Ba2MnNiAs2N [P1]
functional: MACE-MPA-0 (machine-learned potential)
remark: doubtful: the cell and its end members may not have kept one structure
alloy formation enthalpy from the C2/m parent compounds Ba2Ni2As2N and Ba2Mn2As2N: -53.75 meV atom⁻¹

NiMn3Ba4As4N2 [P1]
functional: r2SCAN meta-GGA
remark: doubtful: the cell and its end members may not have kept one structure
alloy formation enthalpy from the C2/m parent compounds Ba2Ni2As2N and Ba2Mn2As2N: -223.4 meV atom⁻¹